{"formula": "M-phase (P21/c) ZrO₂ (001) film with 2 layers of metal ions and vacuum on both sides", "case": "H₂O uptake: 2 per 27 Å² per face", "xc": "LDA on r²SCAN+rVV10 geometries", "remark": "not checked against measurements; sensitive to the arrangement of H", "absolute vacuum-level difference between the two surfaces [eV]": 0.00}
{"formula": "M-phase (P21/c) HfO₂ (-101) film with 8 layers of metal ions and vacuum on both sides", "case": "H₂O uptake: 2 per 35 Å² per face", "xc": "PBEsol on r²SCAN+rVV10 geometries", "remark": "not checked against measurements; sensitive to the arrangement of H", "absolute vacuum-level difference between the two surfaces [eV]": 0.00}
{"formula": "substrate-free Hf₀.₅Zr₀.₅O₂ film 6 cation layers thick, cut parallel to the (110) plane of the tetragonal P42/nmc crystal", "case": "indexing cell: 3.6 × 3.6 × 5.2 Å, cation order: alternating Hf/Zr planes, NH₃ coverage: 2 per 26 Å² cell on each face", "xc": "HSE06 on r²SCAN+rVV10 geometries", "remark": "not checked against measurements; it may have no barrier to the lower form; sensitive to the arrangement of H; only metastable", "absolute vacuum-level difference between the two surfaces [eV]": 0.00, "ionisation energy change ΔIE from the bare film (bulk band-edge reference, two-face average) [eV]": -2.66}